First-principles data

Crystal	Symmetry	Functional	Result
tetragonal intermetallic Ni9IrZn2	P4/mmm	r2SCAN	nearest neighbours (Ni–Zn) 2.48 Å; nearest neighbours (Ni–Ni) 2.50 Å; nearest neighbours (Ni–Ir) 2.52 Å
monoclinic BaC2CaO6	C2/c	r2SCAN	nearest neighbours (C–O) 1.28 Å; nearest neighbours (Ca–O) 2.34 Å; nearest neighbours (Ba–O) 2.72 Å
tetragonal CrCo2InC (chromium cobalt indium carbide)	P4/mmm	r2SCAN	nearest neighbours (Co–C) 1.95 Å; nearest neighbours (Cr–C) 1.95 Å; nearest neighbours (Cr–In) 2.75 Å
half-Heusler HfPtSn	-	r2SCAN	nearest neighbours (Hf–Pt) 2.75 Å; nearest neighbours (Pt–Sn) 2.75 Å
tetragonal Ca4PtBiO (calcium platinum bismuth oxide)	I4mm	r²SCAN+rVV10	nearest neighbours (Ca–O) 2.31 Å; nearest neighbours (Ca–Pt) 2.85 Å; nearest neighbours (Ca–Bi) 3.17 Å
Y2CoAuC	P4/mmm	r2SCAN	nearest neighbours (Co–C) 1.82 Å; nearest neighbours (Y–C) 2.50 Å; nearest neighbours (Y–Au) 3.09 Å
monoclinic K5SnAs3 (potassium tin arsenide)	P21/c	r²SCAN+rVV10	nearest neighbours (Sn–As) 2.63 Å; nearest neighbours (K–As) 3.28 Å
Ba2Fe(HP2O7)(P2O7)	P1	r²SCAN+U	nearest neighbours (H–O) 1.03 Å; nearest neighbours (P–O) 1.50 Å; nearest neighbours (Fe–O) 1.99 Å; nearest neighbours (Ba–O) 2.68 Å
monoclinic C20H14F2N2	P21/c	r²SCAN+rVV10	nearest neighbours (C–H) 1.08 Å; nearest neighbours (C–N) 1.28 Å; nearest neighbours (C–F) 1.35 Å; nearest neighbours (C–C) 1.38 Å
tetragonal Ge5SbTe4	I4/mmm	r²SCAN+rVV10	nearest neighbours (Ge–Sb) 2.89 Å; nearest neighbours (Ge–Te) 2.93 Å
orthorhombic CuEuSScSe2	Cmcm	r2SCAN	nearest neighbours (Cu–S) 2.32 Å; nearest neighbours (Cu–Se) 2.42 Å; nearest neighbours (Sc–S) 2.64 Å; nearest neighbours (Eu–S) 2.95 Å
monoclinic intermetallic YAu5	Cm	r2SCAN	nearest neighbours (Au–Au) 2.73 Å; nearest neighbours (Y–Au) 3.04 Å
monoclinic C6H11Cl3O2	P21	r²SCAN+rVV10	nearest neighbours (H–O) 0.98 Å; nearest neighbours (C–H) 1.09 Å; nearest neighbours (C–Cl) 1.80 Å
rhombohedral Cu4GaTe5 (copper gallium telluride)	R3m	r²SCAN+rVV10	nearest neighbours (Cu–Te) 2.50 Å; nearest neighbours (Ga–Te) 2.56 Å
monoclinic CaF6Te	C2/m	r2SCAN	nearest neighbours (Te–F) 2.08 Å; nearest neighbours (Ca–F) 2.25 Å
rhombohedral intermetallic Ti4Ni3Pd	R-3m	r2SCAN	nearest neighbours (Ti–Ni) 2.46 Å; nearest neighbours (Ti–Pd) 2.69 Å
CsLuCoSe3	Cmcm	r²SCAN+rVV10	nearest neighbours (Co–Se) 2.40 Å; nearest neighbours (Lu–Se) 2.79 Å; nearest neighbours (Cs–Se) 3.59 Å
orthorhombic intermetallic Ti6FeIn2	Amm2	r2SCAN	nearest neighbours (Ti–Fe) 2.42 Å; nearest neighbours (Ti–Ti) 2.84 Å; nearest neighbours (Ti–In) 2.89 Å
monoclinic GdINa2O6	P21/c	r2SCAN	nearest neighbours (I–O) 1.88 Å; nearest neighbours (Gd–O) 2.26 Å; nearest neighbours (Na–O) 2.38 Å
tetragonal intermetallic TiTaAu	P4/nmm	r2SCAN	nearest neighbours (Ti–Au) 2.74 Å; nearest neighbours (Ta–Ta) 2.80 Å
orthorhombic intermetallic Ba2Mg5In3	Ibam	r2SCAN	nearest neighbours (Mg–In) 2.89 Å; nearest neighbours (Ba–Mg) 3.62 Å
monoclinic Cu3IrLa6O16Sr2	C2/m	r2SCAN	nearest neighbours (Cu–O) 1.90 Å; nearest neighbours (Ir–O) 1.97 Å; nearest neighbours (La–O) 2.28 Å; nearest neighbours (Sr–O) 2.40 Å
orthorhombic Cs2MoSe4 (cesium molybdenum selenide)	Pnma	r²SCAN+rVV10	nearest neighbours (Mo–Se) 2.31 Å; nearest neighbours (Cs–Se) 3.55 Å
tetragonal intermetallic ThCd2Sn	P4/mmm	r2SCAN	nearest neighbours (Cd–Cd) 3.24 Å; nearest neighbours (Th–Sn) 3.24 Å
orthorhombic Cs2PdSb2 (cesium palladium antimonide)	Cmcm	r²SCAN+rVV10	nearest neighbours (Pd–Sb) 2.67 Å; nearest neighbours (Cs–Pd) 3.44 Å; nearest neighbours (Cs–Sb) 3.84 Å
tetragonal intermetallic NbRuPtZn	I-4m2	r2SCAN	nearest neighbours (Nb–Pt) 2.72 Å; nearest neighbours (Nb–Ru) 2.72 Å; nearest neighbours (Ru–Zn) 2.72 Å
tetragonal intermetallic YCu4	I4/mmm	r2SCAN	nearest neighbours (Cu–Cu) 2.29 Å; nearest neighbours (Y–Cu) 2.86 Å
monoclinic CeHo5N6 (cerium holmium nitride)	C2/m	r2SCAN	nearest neighbours (Ce–N) 2.43 Å; nearest neighbours (Ho–N) 2.43 Å
tetragonal intermetallic MgNiIr4Ga2	P4/mmm	r2SCAN	nearest neighbours (Ir–Ga) 2.57 Å; nearest neighbours (Ni–Ir) 2.57 Å; nearest neighbours (Mg–Ir) 2.64 Å
tetragonal intermetallic VNi2Ru	P4/mmm	r2SCAN	nearest neighbours (Ni–Ni) 2.49 Å; nearest neighbours (V–Ru) 2.49 Å
La2CuZnO6	R-3	r2SCAN	nearest neighbours (Cu–O) 1.93 Å; nearest neighbours (Zn–O) 2.01 Å; nearest neighbours (La–O) 2.44 Å
hexagonal ordered Hf0.5Zr0.5As	P-6m2	r2SCAN	nearest neighbours (Hf–As) 2.65 Å; nearest neighbours (Zr–As) 2.68 Å